Relaxed structures from a DFT study of the gas-phase protolysis RuO(NH2)F3 + NH3 → RuO(NH2)2F2 + HF

They can include metastable forms and fragments. Learned potentials proposed many of the starting structures.

A free molecule (3 F, 2 H, 1 N, 1 O and 1 Ru atoms, singlet), relaxed in ωB97X-D3(BJ):
8
pbc="F F F"
Ru 0.488 0.375 -0.215
F 0.24 1.164 1.459
F 0.007 2.046 -0.822
F -0.198 -0.17 -1.865
N -0.567 -0.946 0.455
H -1.101 -1.511 -0.193
H -0.888 -0.866 1.412
O 2.02 -0.092 -0.231

The reactants' complex (3 F, 5 H, 2 N, 1 O and 1 Ru atoms, singlet), relaxed in ωB97X-D3(BJ):
12
pbc="F F F"
Ru -0.319 0.052 0.25
F -1.279 -1.142 -0.872
F 0.285 0.769 -1.404
F 0.61 1.541 0.977
N -1.832 1.061 0.329
H -2.64 0.793 -0.22
H -1.774 2.027 0.629
O -0.291 -0.882 1.577
N 1.589 -0.959 -0.231
H 1.918 -1.65 0.435
H 1.454 -1.392 -1.14
H 2.278 -0.219 -0.329
